Computed values

When Li<sub>4</sub>Cl<sub>3</sub>Br(11-20) surface (R-3m) (7.4 Å film) is calculated with PBEsol, the electron affinity is 1.35 eV.
When the (11-20) surface of wurtzite InSb (P63mc) (11.4 Å film) is calculated with LDA, the γ<sub>surf</sub> is 0.47 J/m².